Calculated properties

With r2SCAN-D4/SMD//B3LYP-D4, we obtain for the aqueous cleavage of the Si-O bond of SiH(SiH3)2-OH (a cluster model of silicon) by F⁻ (3 further explicit waters, etchant at 1 mol/L, associative path) (remark: this method missed its lab check) a Gibbs energy of the product complex relative to the separated reactants (25 °C) of 83.4 kJ/mol.
Calculations on the aqueous cleavage of the Si-Si bond of SiH2F-SiH3 (a cluster model of silicon) by HF2⁻ with NH4⁺ (3 further explicit waters, etchant at 1 mol/L, its parts already together, associative path) with DLPNO-CCSD(T)/CBS//B3LYP-D4 plus ωB97M-V/SMD solvation (remark: this method missed its lab check) yield a Gibbs energy of the product complex relative to the separated reactants (25 °C) of -120.1 kJ/mol.
Calculations on the aqueous cleavage of the Si-Si bond of SiH3-SiH3 (a cluster model of silicon) by OH⁻ (1 further explicit water, etchant at 1 mol/L, associative path) with DLPNO-CCSD(T)/CBS//B3LYP-D4 plus ωB97M-V/SMD solvation (remark: this method missed its lab check; with so few waters the separated reactants lie too high, so the etchant seems too reactive) yield a Gibbs energy of the product complex relative to the separated reactants (25 °C) of -86.7 kJ/mol.
Calculations on Si–N bond cleavage in Si(OH)3-NHSi(NH2)3 (silicon nitride cluster model) via acid hydrolysis with aqueous H3O⁺ (1 M etchant, 3 more waters treated explicitly, associative channel) with ωB97M-V/C-PCM//B3LYP-D4 (remark: this method missed its lab check) yield a Gibbs energy of the product complex relative to the separated reactants (25 °C) of -62.9 kJ/mol.
Calculations on the aqueous cleavage of the B-N bond of B(NH2)(OH)-NHB(NH2)2 (a cluster model of boron nitride) by HF (3 further explicit waters, etchant at 1 mol/L, associative path) with ωB97M-V/C-PCM//B3LYP-D4 (remark: this method missed its lab check) yield a Gibbs energy of the product complex relative to the separated reactants (25 °C) of -50.6 kJ/mol.
Calculations on the aqueous cleavage of the Mo-O bond of MoO2(OH)-OMoO2OH (a cluster model of MoO3) by H3PO4 (2 further explicit waters, etchant at 1 mol/L, a path on which the metal first binds the new group) with ωB97M-V/SMD//B3LYP-D4 (remark: this method missed its lab check; includes the metal's uptake of water; the metal may hold too few waters; forms with a further bridge, which can be much lower, were left out) yield a Gibbs energy of the product complex relative to the separated reactants (25 °C) of -1.0 kJ/mol.
Calculations on the reaction of H3PO4 with Si(OH)3–OSi(OH)3 (model compound for SiO2) that cleaves the Si–O linkage in aqueous solution (1 M etchant, 2 more waters treated explicitly, associative channel) with LC-ωPBE-D3(BJ)/SMD//B3LYP-D4 (remark: this method missed its lab check) yield a Gibbs energy of the product complex relative to the separated reactants (25 °C) of 14.4 kJ/mol.
Calculations on the aqueous cleavage of the Sn-N bond of SnF3-NHSn(OH)3 (a cluster model of the oxidised surface of a nitride of Sn) by HF2⁻ (3 further explicit waters, etchant at 1 mol/L, a path on which the metal first binds the new group) with ωB97M-V/C-PCM//B3LYP-D4 (remark: this method missed its lab check; includes the metal's uptake of water; the metal may hold too few waters; forms with a further bridge, which can be much lower, were left out) yield a Gibbs energy of the product complex relative to the separated reactants (25 °C) of -275.3 kJ/mol.
With PBE0-D3(BJ)/SMD//B3LYP-D4, we obtain for the aqueous cleavage of the Si-O bond of Si(OSiH3)F2-OSiH3 (a cluster model of SiO2) by water (2 further explicit waters, in pure water, associative path) (remark: this method missed its lab check) a Gibbs energy of the product complex relative to the separated reactants (25 °C) of 25.1 kJ/mol.
Calculations on the wet-etch scission of the Si-Si bond SiH(OH)-SiH2 within the amorphous-silicon model ring SiH(OH)(SiH2)5 by HF2⁻ (1 M etchant, 3 more waters treated explicitly, associative channel) with ωB97M-V/SMD//B3LYP-D4 (remark: this method missed its lab check) yield a Gibbs energy of the product complex relative to the separated reactants (25 °C) of -101.5 kJ/mol.
With LC-ωPBE-D3(BJ)/SMD//B3LYP-D4, we obtain for the reaction in water in which H2O2, acting with HF, oxidizes the Si–Ge bond of SiH(OH)2-GeH3 (a molecular model of SiGe) (multi-step oxidation pathway, 3 extra explicit waters, 1 mol L⁻¹ pre-associated etchant) (remark: this method missed its lab check) a Gibbs energy of the product complex relative to the separated reactants (25 °C) of -460.8 kJ/mol.
Calculations on the reaction of HCl with InCl2(H2O)–AsH2 (model compound for InAs) that cleaves the In–As linkage in aqueous solution (via initial addition of the incoming ligand to the metal, 1 M etchant as a preformed complex, 3 added explicit waters) with r2SCAN-D4/SMD//B3LYP-D4 (remark: this method missed its lab check; includes the metal's uptake of water; the metal may hold too few waters) yield a Gibbs energy of the product complex relative to the separated reactants (25 °C) of -6.5 kJ/mol.
With r2SCAN-D4/SMD//B3LYP-D4, we obtain for the aqueous-phase reaction of OH⁻ with Ge(GeH3)(OH)F-GeH3 (Ge cluster model) that breaks the Ge-Ge bond (1 M etchant, 3 more waters treated explicitly, associative channel) (remark: this method missed its lab check) a Gibbs energy of the product complex relative to the separated reactants (25 °C) of -23.4 kJ/mol.
With LC-ωPBE-D3(BJ)/SMD//B3LYP-D4, we obtain for the aqueous cleavage of the In-O bond of In(OH)2(H2O)-OSi(OH)3 (a cluster model of a silicate of In) by HF (3 further explicit waters, etchant at 1 mol/L, a path on which the metal first binds the new group) (remark: this method missed its lab check; includes the metal's uptake of water; the metal may hold too few waters; forms with a further bridge, which can be much lower, were left out) a Gibbs energy of the product complex relative to the separated reactants (25 °C) of -40.0 kJ/mol.
Calculations on the aqueous cleavage of the Ge-Si bond of Ge(OH)3-SiH3 (a cluster model of SiGe) by water (helped by NH3) (3 further explicit waters, etchant at 1 mol/L, associative path) with ωB97M-V/SMD//B3LYP-D4 (remark: this method missed its lab check) yield a Gibbs energy of the product complex relative to the separated reactants (25 °C) of 12.3 kJ/mol.
With LC-ωPBE-D3(BJ)/SMD//B3LYP-D4, we obtain for HO2⁻ oxidation of the Si-Si bond in SiF3-SiF3, a cluster model of silicon, in water (multistep oxidation in 1 M etchant with 3 extra explicit solvent waters) (remark: this method missed its lab check) a Gibbs energy of the product complex relative to the separated reactants (25 °C) of -667.6 kJ/mol.